Simulation summary

TiRh₆In₅ (Cmmm) by r2SCAN meta-GGA => bulk modulus B 177 GPa
EuNH (Pnma) by HSE06 hybrid DFT => calculated direct band gap 0.07 eV
Sr₂AcUS₆ (P2₁/c) by r2SCAN+rVV10 => average partial charge on strontium by Bader partitioning 1.57 e, average partial charge on actinium by Bader partitioning 2.07 e, average partial charge on uranium by Bader partitioning 2.21 e, average partial charge on sulfur by Bader partitioning -1.24 e
Rb₂YUS₄ (P2/m) by r2SCAN+rVV10 => Y–S nearest-neighbor distance 2.77 Å, U–S nearest-neighbor distance 2.82 Å, Rb–S nearest-neighbor distance 3.29 Å
Cu6ZnAl5 (Immm) by r2SCAN meta-GGA => number of electrons in occupied 3d states per Cu atom 9.7, E_F-referenced center of mass of the occupied Cu 3d partial DOS -4.56 eV, number of electrons in occupied 3d states per Zn atom 10, E_F-referenced center of mass of the occupied Zn 3d partial DOS -8.41 eV, number of electrons in occupied 3p states per Al atom 2.7, E_F-referenced center of mass of the occupied Al 3p partial DOS -4.86 eV
Na2PuTe3 (C2/m) by r2SCAN+rVV10 => Pu spin moment magnitude (with SOC) 4.30 Bohr magnetons, Te spin moment magnitude (with SOC) 0.12 Bohr magnetons
LaZnFeTiO₆ (Pc) by r2SCAN+U shifted to the HSE06 gap => direct optical absorption onset E_onset at 1 μm⁻¹ 3.85 eV, calculated E_onset − E_g 0.05 eV, direct optical absorption onset E_onset at 10 μm⁻¹ 4.28 eV, α_dir(589 nm) 0.00 per μm, ideal solar cell efficiency η (thickness L = 0.5 μm, direct absorption) 0.2 %
Li₃Cu₄NiO₈ (C2/m) by r2SCAN+U => Cu–O nearest-neighbor distance 1.86 Å, Ni–O nearest-neighbor distance 1.89 Å, Li–O nearest-neighbor distance 2.06 Å